Simulation summary

rhombohedral BSe (R3̄m); vdW-DF-cx; magnetic moment per atom 0.00 μ_B/atom
rhombohedral Bi₃Sr₇KTe₃(31̄2̄1) surface (R3); r2SCAN+rVV10; γ_surf 0.63 J/m²
calcium ferrite-type MgAl2O4 (Pnma); DFT (r2SCAN); theoretical band gap 6.27 eV
monoclinic Mn₃As₂O₈ (P2₁/c); r2SCAN+U; D_calc 4.29 g/cm³; signed distance to the hull of all other phases (positive above) 10 meV atom⁻¹
monoclinic Sn₇Ti₃AlSbO₁₆ (C2/m); DFT (r2SCAN); cell volume per atom 15.0 A^3/atom
orthorhombic FeMn₂Zr₂Si (Cmcm); DFT (r2SCAN); D_calc 6.87 g/cm³; signed distance to the hull of all other phases (positive above) 61 meV atom⁻¹; cohesive energy of the solid 4.94 eV per atom; density of states at the Fermi level 0.43 per eV per atom
cubic Zn₁₂Sr (Fm3̄c); DFT (r2SCAN); D_calc 6.83 g/cm³; signed distance to the hull of all other phases (positive above) 1 meV atom⁻¹; cohesive energy of the solid 1.72 eV per atom; density of states at the Fermi level 0.28 per eV per atom
Co11Ga (P-3m1); DFT (r2SCAN); E_form 0.01 eV per atom
monoclinic K₃Zn₂O₂H₂F₅(001) surface (C2); DFT (r2SCAN); γ_surf 0.27 J/m²
monoclinic MoNbBi₃O₈Cl₄ (P2₁/m); r2SCAN+rVV10; shear elastic modulus 32 GPa; Young's modulus 79 GPa
orthorhombic ordered In₀.₂₅Al₀.₇₅P(230) surface (Pmn2₁); DFT (r2SCAN); γ_surf 0.86 J/m²
antiperovskite Cu₃PdN; DFT (r2SCAN); theoretical band gap 0.00 eV